{"formula": "Sb in a dilute Cu–Sb alloy at 200 °C", "xc": "PBEsol", "solute's relaxation volume [Å³]": 10.9, "attempt frequency [THz]": 3.22}
{"formula": "Hf4CS", "sg": "Pnma, No. 62", "case": "(201) slab", "xc": "r2SCAN", "surface energy [J/m²]": 1.7}
{"formula": "SrRu2Si2", "sg": "I4/mmm, No. 139", "xc": "r2SCAN", "net moment [μB per atom]": 0.0}
{"formula": "ThRu", "sg": "Pm-3m, No. 221", "xc": "r²SCAN+rVV10", "volume [Å³ per atom]": 22}
{"formula": "Pt/Pd/Rh(111) surface strained by −1%", "xc": "RPBE", "d-band centre [eV]": -2.23, "lowest exchange energy with the second layer [eV]": -0.01, "height of OH above the scaling line [eV]": 0.22}
{"formula": "BaPbO3", "sg": "Pnma, No. 62", "xc": "r2SCAN", "energy of formation [eV per atom]": -1.9}
{"formula": "KLaPt4", "sg": "P6_3mc, No. 186", "xc": "r²SCAN+rVV10", "net moment [μB per atom]": 0.0}
{"formula": "RbBiCo2O6", "sg": "R-3, No. 148", "xc": "r2SCAN", "theoretical band gap [eV]": 1.7}
{"formula": "Zn-doped GaAs (10^19.3 cm⁻³) grown at 1000 °C with an anion share of 0.5", "xc": "HSE (33% exact exchange) defect energies in mass action", "log10 of the holes per cm³": 19.30, "log10 of the compensating charge per cm³": 14.93}
{"formula": "BiHfF7", "sg": "P2_1, No. 4", "xc": "r2SCAN", "energy of formation [eV per atom]": -3.4}
{"formula": "AcUO4", "sg": "C2/m, No. 12", "xc": "r2SCAN", "energy of formation [eV per atom]": -3.7}
{"formula": "Cs2PdCl4", "sg": "I4/mmm, No. 139", "case": "(301) slab", "xc": "r²SCAN+rVV10", "surface energy [J/m²]": 0.2}
{"formula": "W2B", "sg": "I4/mcm, No. 140", "xc": "PBE", "density [g/cm³]": 16.86, "energy above competing phases [meV/atom]": -15, "cohesive energy [eV/atom]": 7.94, "states at Fermi level [per eV per atom]": 0.60, "observed": "density 17.09 g/cm³ (tetragonal, theoretical density)"}
{"formula": "TlCu3O2", "sg": "P-3m1, No. 164", "xc": "r²SCAN+rVV10", "density [g/cm³]": 7.79, "cohesive energy [eV/atom]": 3.91}
{"formula": "demicheleite-(Br) (BiSBr)", "xc": "r²SCAN+rVV10", "density [g/cm³]": 6.50, "energy above competing phases [meV/atom]": -41, "cohesive energy [eV/atom]": 3.02, "observed": "density 6.83 g/cm³ (298 K, X-ray)"}
{"formula": "Ta-doped WSe2 (10^19.4 cm⁻³) grown at 1100 °C with an anion share of 0.6", "xc": "VASP (PBEsol with hybrid band edges)", "remark": "in holes, at the solubility limit", "log10 of the doping limit per cm³": 20.84}
{"formula": "ZnPdSb2F16", "sg": "P-1, No. 2", "xc": "HSE06", "theoretical least direct gap [eV]": 3.90}
{"formula": "SnGeS3", "sg": "P2_1/c, No. 14", "xc": "r²SCAN+rVV10", "density [g/cm³]": 3.90, "energy above competing phases [meV/atom]": -5, "cohesive energy [eV/atom]": 3.80, "observed": "density 3.879 g/cm³ (monoclinic, calculated from X-ray cell)"}
{"formula": "UCoGe3", "sg": "I4mm, No. 107", "xc": "r2SCAN", "largest atomic moment [μB]": 2.45, "magnetisation [T]": 0.00, "size of the spin polarisation at Fermi level [%]": 0.0, "lead of parallel spins over the best other order [meV per magnetic atom]": -16}
{"formula": "LaLu7Ir8", "sg": "P4/mmm, No. 123", "case": "(001) slab", "xc": "r2SCAN", "work function [eV]": 1.9}
{"formula": "HfPd2", "sg": "I4/mmm", "case": "(110) surface", "xc": "r2SCAN", "work function [eV]": 4.2}
{"formula": "KIr2Ge2", "sg": "I4/mmm, No. 139", "xc": "r2SCAN", "volume [Å³ per atom]": 20}
{"formula": "K3BaH5", "sg": "P-3m1, No. 164", "xc": "r2SCAN", "volume [Å³ per atom]": 22}
{"formula": "ThGeO4", "sg": "I41/amd", "xc": "HSE06", "theoretical least direct gap [eV]": 5.94}
{"formula": "negatively charged NV center in cubic SiC with Ge at the cap site and ¹³C and ²⁹Si abundances of 1.3% and 3.3% respectively", "xc": "r²SCAN hyperfine tensors", "nuclear memories per centre": 0.629}
{"formula": "Nb-doped MoSe2 (10^17 cm⁻³) grown at 900 °C with an anion share of 0.7", "xc": "Our DFT code (r²SCAN)", "remark": "an upper limit", "log10 of the compensating charge per cm³": 12}
{"formula": "Na7B3N3Cl7", "sg": "Pmm2, No. 25", "xc": "r2SCAN", "theoretical band gap [eV]": 4.7}
{"formula": "body-centered tetragonal Pa", "case": "(110) slab", "xc": "r2SCAN", "work function [eV]": 3.5}
{"formula": "Mg-MOF-74 with Cd substituted at 1 of the six metal sites and F on the linker rings", "xc": "Our DFT code (PBE-D3)", "binding of PH3 [kJ/mol]": 78.7, "binding of CO2 [kJ/mol]": 43.5, "largest sphere that passes [Å]": 10}
{"formula": "Ba2YVO6", "sg": "Fm-3m, No. 225", "xc": "TASK", "theoretical excess of the least direct gap over the band gap in TASK [eV]": 0.05}
{"formula": "PbI2", "sg": "R3m, No. 160", "case": "H interstitial", "xc": "r²SCAN+rVV10, against HSE06's band edges", "defect's donor level, below the conduction-band bottom [eV]": 1.86, "interstitial hydrogen's acceptor level above the valence-band top [eV]": 1.04, "defect's deepest level, from the nearer band edge [eV]": 1.04}
{"formula": "ordered Cs0.5Li0.5H", "sg": "Cmce, No. 64", "xc": "r2SCAN", "density [g/cm³]": 3.03, "energy above competing phases [meV/atom]": -7, "cohesive energy [eV/atom]": 2.10}